First-principles data

Calculations on the reaction (O)2Si(OEt)2* + H2O → (O)2Si(OH)(OEt)* + EtOH (co-reactant's ligand exchange; following O-H* + Si(OEt)4 → O-Si(OEt)3* + EtOH and then O-H* + O-Si(OEt)3* → (O)2Si(OEt)2* + EtOH; the grafted Si is bonded to two O of the surface) on amorphous SiO$_{2}$ with a surface OH density of 4.1 nm⁻² (calculated in a cell of 1.45 square nanometers) with transition-state theory on HSE06-D3(BJ)//r2SCAN+rVV10 with a ωB97M-V cluster correction (remark: r2SCAN+rVV10 missed its lab check on barriers; one patch of a glass that a learned potential made) yield a log10 k for the surface reaction of the adsorbed reactant (k in s⁻¹, 300 °C) of -0.7 and a log10 k for the surface reaction of the adsorbed reactant (k in s⁻¹, 400 °C) of 0.9.

With transition-state theory on RPBE//r2SCAN+rVV10, we obtain for the reaction SiH2CH3* + H* → SiH2* + CH4(g) (elimination from an adsorbed fragment; the group's CH3 leaves with the other site's H) at two bonded surface atoms (Ge-SiH2CH3 and Ge-H) on otherwise H-covered Ge(110) (1.36 nm² cell) (remark: not checked against measurements) a log10 k (s⁻¹) for barrier crossing from the initial state of the path, 300 °C of -7.5, a log10 k (s⁻¹) for barrier crossing from the initial state of the path, 400 °C of -4.4 and a log10 k (s⁻¹) for barrier crossing from the initial state of the path, 500 °C of -2.2.